DFT results

Task: estimate the r2SCAN meta-GGA result for the (10$\bar{1}$0) surface plane of lanthanum tin oxide (La$_3$SnO$_6$) in R$\bar{3}$, no. 148.
Answer: surface energy per unit area 0.81 J/m2

Q: What does r2SCAN meta-GGA give for the (112̄1) facet of SmPt₂Cu₃ in P6/mmm?
A: The surface energy per unit area is 1.56 J/m2.

Q: What does r²SCAN+rVV10 give for a (010)-oriented Cd$_2$TeS surface in Pna2$_1$, no. 33?
A: The surface energy per unit area is 0.42 J/m2.

Q: What does r2SCAN meta-GGA give for the (110) surface plane of HfIr$_3$ intermetallic in Pm$\bar{3}$m, no. 221?
A: The surface energy per unit area is 2.96 J/m2.

Task: estimate the r²SCAN+rVV10 result for the (105) surface plane of calcium nickel arsenide (CaNi$_2$As$_2$) in I4/mmm, no. 139 (nonmagnetic calculation).
Answer: surface energy per unit area 0.96 J/m2

Q: What does r2SCAN meta-GGA give for the (001) surface of La5Mn5O16 in P1?
A: The surface energy per unit area is 1.22 J/m2.

Q: What does r2SCAN meta-GGA give for the (130) surface plane of cesium lanthanum zinc telluride (CsLaZnTe$_3$) in Cmcm, no. 63?
A: The surface energy per unit area is 0.23 J/m2.

Task: estimate the r2SCAN meta-GGA result for the (101) surface plane of ScIrAl intermetallic in Pnma, no. 62.
Answer: surface energy per unit area 1.66 J/m2

Q: What does r2SCAN meta-GGA give for the (11$\bar{1}$) surface plane of strontium calcium tungsten oxide (Sr$_2$CaWO$_6$) in P2$_1$/c, no. 14?
A: The surface energy per unit area is 1.13 J/m2.

Q: What does r2SCAN meta-GGA give for the (021) surface of Mg16InGa7P8N32 in Cm (remark: may be polar)?
A: The surface energy per unit area is 2.20 J/m2.

Q: What does r2SCAN meta-GGA give for the (100) facet of Rb₂HgSnTe₄ in I4̄2m?
A: The surface energy per unit area is 0.19 J/m2.

Task: estimate the DFT (PBEsol) result for the (101) surface plane of CeMgSn intermetallic in Pnma, no. 62.
Answer: surface energy per unit area 1.00 J/m2

Q: What does r2SCAN meta-GGA give for the (10$\bar{1}$4) surface plane of gadolinium platinum antimonide (GdPt$_5$Sb) in R$\bar{3}$, no. 148 (remark: perhaps lowered by a distortion)?
A: The surface energy per unit area is 1.40 J/m2.

Task: estimate the r²SCAN+rVV10 result for a (201)-oriented Li$_2$In$_2$SiSe$_6$ surface in Cc, no. 9.
Answer: surface energy per unit area 0.48 J/m2

Q: What does r²SCAN+rVV10 give for a (10$\bar{1}$7)-oriented Y$_2$AsO surface in R$\bar{3}$m, no. 166?
A: The surface energy per unit area is 0.86 J/m2.

Q: What does r2SCAN meta-GGA give for the (110) surface plane of Y$_6$Co$_2$In intermetallic in Immm, no. 71?
A: The surface energy per unit area is 1.09 J/m2.

Task: estimate the r2SCAN meta-GGA result for the (110) surface of Cu2MgSiSe3S in Pmn21.
Answer: surface energy per unit area 0.30 J/m2

Q: What does r²SCAN+rVV10 give for the (118) surface plane of magnesium mercury sulfide (MgHg$_4$S$_5$) in I$\bar{4}$m2, no. 119?
A: The surface energy per unit area is 0.48 J/m2.

Task: estimate the r²SCAN+rVV10 result for a (0001)-oriented hexagonal tungsten silicide surface in P6$_2$22, no. 180.
Answer: surface energy per unit area 2.33 J/m2

Task: estimate the DFT (PBEsol) result for the (10$\bar{1}$2) surface plane of La$_6$Ir$_2$Cu intermetallic in P$\bar{3}$1m, no. 162.
Answer: surface energy per unit area 0.75 J/m2

Task: estimate the r2SCAN meta-GGA result for the (201) surface plane of lanthanum palladium gallium silicide (LaPd$_2$GaSi) in P4/nmm, no. 129.
Answer: surface energy per unit area 1.28 J/m2

Task: estimate the r2SCAN meta-GGA result for the (001) surface of AgMg2GaTe4 in I-4.
Answer: surface energy per unit area 0.41 J/m2

Q: What does r2SCAN meta-GGA give for a (100)-oriented Y$_3$BBr$_3$ surface in I4$_1$32, no. 214?
A: The surface energy per unit area is 0.58 J/m2.

Q: What does r2SCAN meta-GGA give for a (30$\bar{3}$1)-oriented BaGe$_3$O$_4$ surface in P$\bar{6}$2c, no. 190 (remark: may be polar)?
A: The surface energy per unit area is 0.60 J/m2.